Simulation summary

ωB97M-V with measured sublimation enthalpies predicts that the net process consuming one MoF5(g) and 5/3 SiH3CH3(g) and releasing 5/3 SiF3CH3(g) and 5/2 H2(g) per atom of solid Mo deposited (remark: this method missed its lab check) has a change in enthalpy on reaction, ΔH, at 298 K of -7.78 eV.